Simulation summary

## Ba7Al13 (space group P-3m1), Al-site In (11-fold site), on 1 of 26 sublattice sites
PBEsol results
substitution energy: -0.23 eV

## Ca4PdAg (space group P4/mcc), Pd-site Ni, on 1 of 4 sublattice sites
MS1 results
remark: doubtful: it includes the strain energy of another functional's geometry
substitution energy: 1.66 eV